DFT results

Crystal	Space group	Case	Functional	Remark	Result
tantalum mononitride	P-62m, No. 189	Au-on-N substitution, rich limits set by the pure elements or spontaneous vacancies, ignoring other compounds	PBEsol on r2SCAN geometries	not checked against measurements; may not be converged with the cell's size	solution energy (Ta-rich, Au from bulk Au) 6.74 eV; solution energy (N-rich, Au from bulk Au) 9.43 eV
a-InGaZnO (In:Ga:Zn = 1:2:1)	-	O atom (bonded to 3 Ga and 1 Zn; 2.91 Å from the defect) at interstitial H (charge -1; as H on metal; nearest metals Ga at 1.5 Å, Ga at 2.6 Å, Ga at 2.8 Å, Ga at 3.4 Å and Zn at 3.4 Å)	LAK on r2SCAN geometries	such values missed their lab check; a learned potential made the glass; usually not the lowest form at this charge; includes a lasting rearrangement of the glass	quadrupole coupling C_Q of ¹⁷O 2.81 MHz
rearranged form of amorphous Al2O3 with F, then modified (O replaced by 2 F: 1.8 per nm²)	-	recoil ejection of AlF from the surface, kick along the outward normal to the group AlF as a whole, which has 1 Al-O and 3 Al-F bonds to the surface and whose Al lies 1.46 Å below the highest atom, 1.11 nm² cell at 0 K, one trajectory after a recoil of 13.15 eV, the departing fragment being the kicked atoms with any ligands that hung on them, less any that have broken away	r2SCAN molecular dynamics	a learned potential made the glass	force pulling the departing fragment back (at 7.32 fs) 5.36 eV/Å; force pulling the departing fragment back (at 15.04 fs) 6.21 eV/Å; force pulling the departing fragment back (at 23.94 fs) 5.96 eV/Å; force pulling the departing fragment back (at 38.11 fs) 4.82 eV/Å; force pulling the departing fragment back (at 55.69 fs) -0.94 eV/Å; force pulling the departing fragment back (at 76.81 fs) 1.27 eV/Å
diamond-cubic Ge	Fd-3m	Bi on Ge's site next to S on Ge's site, at the measured lattice, charge 0, spin 1/2, about Cs symmetry, nucleus: Ge with 3 Ge at 2.44 to 2.47 Å and 1 S at 2.67 Å, with the most spin	HSE	this charge is never the stable one; sensitive to the k-mesh; the isotropic part lacks core polarization	principal ⁷³Ge hyperfine value (smallest in size) -210 MHz; principal ⁷³Ge hyperfine value (middle in size) -212 MHz; principal ⁷³Ge hyperfine value (largest in size) -257 MHz
reaction Ni(CH2CHCH2)(Cp)* → Ni(CH2CCH2)(Cp)* + H* on Ni-terminated δ-Ni2Si(100) (axes b < a < c) precovered with 22.9 Ni per nm²	-	1.05 nm² cell	optB88-vdW//rev-vdW-DF2	the same calculation in rev-vdW-DF2 missed its lab check on clean surfaces' barriers; an adsorbate's ring lies on the surface, and has nearly left its metal; an adsorbed state may be short-lived; the program warned about an electronic state	activation barrier from the adsorbed reactant 1.11 eV
MgZnO2 (Pmc2₁) with 3.12% Sb on the Zn site, 6.6×10²⁰ Sb atoms/cm³	-	ordered alloy, periodic array of neutral dopants, at the undoped r2SCAN lattice, site symmetry m, no spin-orbit coupling	r²SCAN	not checked against measurements; another form is close in energy, and other methods may prefer it	band velocity relative to the undoped band's (corrected for the array's band folding, at the Fermi surface) 0.90; spectral weight kept by the unfolded band (at the Fermi surface) 85 %; share of the band on Sb (at the Fermi surface) 4.8 %; share of the band on the replaced atom before doping (at the Fermi surface) 1.0 %
P21/c monoclinic ZrO2 with cation-site V (3.12%) and anion-site N (1.56%)	-	stress-free, one quasi-random Zr31VO63N cell	HSE06 on r2SCAN+rVV10 geometries	not checked against measurements	energy relative to the polar Pca21 phase -59.9 meV per formula unit
OH-terminated a-Ta2O5 with 1.6 HCl/nm² adsorbed (rearranged structure)	-	1.27 nm² cell	r2SCAN+rVV10	from a provisional projection; one patch of a glass that a learned potential made; the starting surface has a lower form	mean H-O ICOHP (added H bonded to 1 O) -9.36 eV; mean H-O bond order ICOBI (added H bonded to 1 O) 0.76
the aqueous cleavage of the Hf-O bond of Hf(OH)3-OHf(OH)3 (a cluster model of HfO2) by OH⁻	-	6 further explicit waters, etchant at 1 mol/L, hydrolysis	ωB97M-V/SMD//B3LYP-D4	this method missed its lab check; the metal has fewer neighbors than in many solids, so may react far more easily than its film; the metal may hold too few waters; ωB97M-V's barriers on metals are below measured ones; forms with a further bridge, which can be much lower, were left out	gas-phase electronic part of the Gibbs energy barrier at 25 °C 27.3 kJ/mol; continuum solvation part of the Gibbs energy barrier at 25 °C 22.9 kJ/mol; zero-point part of the Gibbs energy barrier at 25 °C -1.0 kJ/mol; thermal enthalpy part of the Gibbs energy barrier at 25 °C -2.1 kJ/mol; entropic (-TΔS) part of the Gibbs energy barrier at 25 °C 3.9 kJ/mol
C substituting for Si at the coincidence interface of tetragonal MoSi2(110) with two sheets of graphene	-	one solute atom per 0.71 nm², matched at 4:13 surface cells, rotated by 13.9°, graphene strained by 2.1% and 1.8%	RPBE+D4	the same calculation in r2SCAN missed its lab check; an idealized interface, with no sites tried inside the graphene	Rice-Wang change in the work of separation per solute atom (negative if embrittling) (solute on the MoSi2 fracture surface) -0.01 eV
h-boron nitride	P63/mmc, No. 194	O-on-N substitution neighboring a N-on-B antisite, at the measured lattice, charge 0, spin 1/2, about Cs symmetry, nucleus: B with 3 N at 1.44 to 1.45 Å, 3.12 Å from the atom with the most spin, mean of 2 alike	r2SCAN on HSE06 geometries	in a test radical the isotropic part was over 25% off the all-electron value	isotropic ¹¹B hyperfine coupling a -0.04 MHz; axial ¹¹B hyperfine coupling b (A∥ = a + 2b) 0.69 MHz
OsAl	Pm-3m	Ti on Al's site, rich limits set by the pure elements or spontaneous vacancies, ignoring other compounds	r²SCAN	not checked against measurements	solution energy (Os-rich, Ti from bulk Ti) -1.87 eV; solution energy (Al-rich, Ti from bulk Ti) -0.99 eV
CH3OH* → CH3* + OH* on Ru(0001) precovered with 5.9 O atoms/nm²	-	1.02 nm² cell	harmonic transition-state theory on optB88-vdW//rev-vdW-DF2	the same calculation in rev-vdW-DF2 missed its lab check on clean surfaces' barriers	log10 of the forward rate constant in s⁻¹ (200 °C) -6.2; log10 of the forward rate constant in s⁻¹ (300 °C) -2.8; log10 of the forward rate constant in s⁻¹ (400 °C) -0.4; log10 of the backward rate constant in s⁻¹ (300 °C, per site at unit coverages) -2.0; log10 of the reaction probability per collision from the gas (300 °C, if the layer doesn't block it) -10.5
aqueous cleavage of the Si-H bond of Si-H on the dimer of a nine-atom cage cut from Si(100) and capped with H (a cluster model of silicon) by HF with H3O⁺	-	3 further explicit waters, etchant at 1 mol/L, its parts already together, direct path with no adduct	r2SCAN-D4/SMD//B3LYP-D4	this method missed its lab check; the change with temperature is unreliable	log10 of the Eyring rate per bond in s⁻¹ (80 °C, 1 mol/L of preassociated etchant) -7.0
Si3Ge (P-4m2) with a substitutional Bi concentration of 3.8×10²⁰/cm³ (1.04% of Si lattice sites)	-	ordered alloy, periodic array of neutral dopants, site beside 2 Si and 2 Ge, at the undoped r2SCAN lattice, site symmetry mm2, no spin-orbit coupling	r²SCAN	not checked against measurements; another form is close in energy, and other methods may prefer it	energy of the conduction valley at 0.33 of the way from Γ to Z relative to the band edge (undoped host) 0.189 eV; change on doping in the energy of the conduction valley at 0.33 of the way from Γ to Z relative to the band edge -0.015 eV
Al7BN8	Cm	Au on Al's site, an ordered alloy, on the 4b site with 4 N neighbours at a mean 1.90 Å	r²SCAN	-	distance from the Au atom to its nearest neighbour, N (charge -1) 2.10 Å; displacement of the Au atom from the lattice site (charge -1) 0.44 Å; distance from the Au atom to its nearest neighbour, N (charge -2) 2.11 Å; displacement of the Au atom from the lattice site (charge -2) 0.54 Å
ferroelectric Pca2_1 Hf0.5Zr0.5O2(001) film sandwiched between Ta-terminated TaN(111) electrodes under short-circuit conditions	-	8 cation planes thick, ordered alloy, rock-salt TaN strained to fit the film, abrupt single-domain model, polarization counted from cubic fluorite, with 1/2 N added for each outermost cation at its top interface, at the top electrode	RPBE on r2SCAN+rVV10 geometries	the same calculation in r2SCAN+rVV10 missed its lab check; an electrode reconstructed; includes any change in the interface's bonding	change in the electron barrier on polarization switching (pointing away from the electrode minus toward it) 0.08 eV
Ru2Al3	I4/mmm, No. 139	vacancy-mediated migration of Mn, on Al's site, paired with a vacancy of Al	RPBE on r2SCAN geometries	not checked against measurements; an upper bound; activation energies built on it missed their lab check	migration barrier (within the (001) plane) 0.75 eV; upper bound on the migration barrier (in all three dimensions) 3.11 eV; top of the highest hop in which the guest moves (above the lowest guest-vacancy pair) 0.48 eV
sliding parallel WSi2N4 bilayer, from AbBcBbA BcCaCcB to AbBcBbA CaAbAaC stacking	-	under a vertical pressure of 8 GPa, sites lettered from the bottom, anions in capitals	LDA	the same calculation in r2SCAN+rVV10 missed its lab check	width of a shear domain wall (Frenkel-Kontorova model) 4.01 nm
COOH on Rh(211) in the presence of preadsorbed Cp (1.7 × 10¹⁴ cm⁻²)	-	1.78 nm² cell	rev-vdW-DF2	the search may have missed a lower arrangement of the layer	shortest bond from adsorbate O to surface Rh 2.15 Å; shortest bond from adsorbate C to surface Rh 1.96 Å; longest O-C bond length within the adsorbate 1.35 Å; O-H bond length within the adsorbate 0.98 Å
a single P adatom on bare tetragonal W2N(001), of the β-Mo2N type	-	-	RPBE	not checked against measurements; the surface is metastable, as it has a lower form	adsorption energy from the free atom (negative if bound) -5.366 eV
aqueous Ti(OH)3-OTi(OH)3 + HF reaction (Ti–O cleavage, TiO2 cluster model)	-	2 further explicit waters, etchant at 1 mol/L, a path on which the metal first binds the new group	ωB97M-V/C-PCM//B3LYP-D4	this method missed its lab check; the change with temperature is unreliable; the metal has fewer neighbors than in many solids, so may react far more easily than its film; the metal may hold too few waters; ωB97M-V's barriers on metals are below measured ones; forms with a further bridge, which can be much lower, were left out	log10 of the Eyring rate per bond in s⁻¹ (80 °C, 1 mol/L of etchant) 3.4
rhombohedral lanthanum aluminum oxide	R-3c, No. 167	Zn in an interstitial position	HSE	a lower state may be missing; a charge may not be stable; a further charge may be stable; this method missed its lab check	lowest stable charge -1 e
anatase TiO2:Zn,Sb (1 Zn and 2 Sb at Ti sites, 16-formula-unit cell)	-	lowest arrangement found, stress-free, space group C2	HSE06 on r2SCAN+rVV10 geometries	not checked against measurements	calculated band gap 3.81 eV
IrO2(101)/PbZr0.5Ti0.5O3(001)/IrO2(101) capacitor (P4mm film, O-terminated electrodes) under short-circuit conditions	-	11 cation planes thick, ending in PbO, ordered alloy, rutile IrO2 strained to fit the film, single domain	PBEsol with a finer k-mesh on r2SCAN+rVV10 geometries	the same calculation in HSE06 missed its lab check; the electrode is strained by up to 5.9%; an interface reacted	electron barrier (interface that the polarization points away from) 1.44 eV; electron barrier (interface that the polarization points toward) 1.02 eV; hole barrier (interface that the polarization points away from) 0.96 eV; hole barrier (interface that the polarization points toward) 1.38 eV
Os2Al3	I4/mmm, No. 139	freestanding (101) thin film (t = 1.88 nm), 31 atomic layers, both faces Al-terminated and cut 0.59 Å above the next Al layer, 300 K, current along [010]	PBEsol + non-self-consistent spin-orbit coupling on rescaled r2SCAN geometries	not checked against measurements; functionals differ widely on its moments; run without spin, though it may be magnetic	ballistic conductance per width 11.8 G₀/nm; ballistic conductance per cross-sectional area 0.485 ×10¹⁵ S/m²; ratio to the bulk's ballistic conductance per area 0.858; ratio to the bulk's conductivity (at the same constant relaxation time) 0.653
zinc-blende InP	F-43m	N on P's site next to a vacancy of P, charge 0, spin 1/2, about C1 symmetry, nucleus: In with 1 N at 2.25 Å and 2 P at 2.64 Å, with the most spin	HSE	this charge is never the stable one; the isotropic part lacks core polarization	isotropic ¹¹⁵In hyperfine coupling a 3503 MHz; axial ¹¹⁵In hyperfine coupling b (A∥ = a + 2b) 82.1 MHz
hydrogenated amorphous SiC with 42 atomic percent hydrogen (simulated as Si40C44H60)	-	reaction Si-H + CH3OH → Si-OCH3 + H2 of one molecule with one Si-H bond, at one 1.48 Å bond picked as typical, with the attacked Si bonded to 1 H, 1 C and 2 Si, and the leaving H to 1 Si, with the molecule beside it, before it reacts	r2SCAN+rVV10	the glass is a bond-switching model	Bader charge of the attacked Si 1.03 e; Bader charge of the leaving H -0.66 e; Bader charge of the molecule's O -1.20 e; Bader charge of the transferred H 0.61 e
rhombohedral barium titanium oxide	-	Ag in an interstitial position	r2SCAN with HSE06 band edges	a lower state may be missing; less sure for a partly filled d or f shell; the host's gap is unsure	transition level above valence band (+3/+2) 1.58 eV; transition level below conduction band (+3/+2) 2.38 eV; transition level above valence band (+2/+1) 2.05 eV; transition level below conduction band (+2/+1) 1.91 eV
a-InGaZnO4	-	reaction Ga-O + H2O → Ga-OH + H-O of one molecule with one Ga-O bond, at one 1.84 Å bond picked as typical, with the attacked Ga bonded to 4 O, and the leaving O to 2 Ga and 1 Zn at angles of 115° and 122° to the bond	PBE0-D3(BJ) on r2SCAN+rVV10 geometries	a learned potential made the glass; the attacked bond doesn't fully break	calculated gap of the cell at Γ (in the product) 3.39 eV
5-layer stack of H-MoTe2 in AbA BcB CaC BcB AbA stacking	-	sites lettered from the bottom, anions in capitals	LDA	not checked against measurements	spacing between the facing atomic planes of layers 1 and 2 (from the bottom) 3.331 Å; spacing between the facing atomic planes of layers 2 and 3 (from the bottom) 3.339 Å; spacing between the facing atomic planes of layers 3 and 4 (from the bottom) 3.339 Å; spacing between the facing atomic planes of layers 4 and 5 (from the bottom) 3.331 Å
non-crystalline Ga-Zn oxide of metal composition Ga:Zn = 5:1	-	O atom (bonded to 3 Ga; 2.63 Å from the defect) at an O vacancy (charge 0; the missing O was bonded to 3 Ga; nearest metals Ga at 1.4 Å, Ga at 1.6 Å, Ga at 2.6 Å, Ga at 3.3 Å and Ga at 3.3 Å)	LAK on r2SCAN geometries	such values missed their lab check; a learned potential made the glass; includes a lasting rearrangement of the glass	quadrupole coupling C_Q of ¹⁷O 5.41 MHz